Simulation summary

Task: estimate the DD-PBE0 on HSE06 geometries result for the Al–C complex (Al_Si–C_i) in diamond cubic Si (Fd-3m, cubic) (charge 0, spin 1/2, about C2v symmetry, nucleus: Si with 1 C at 1.82 Å and 3 Si at 2.33 to 2.46 Å, 1.82 Å from the atom with the most spin, mean of 2 alike).
Answer: integrated spin magnetization in the atom's Voronoi volume 0.017 electrons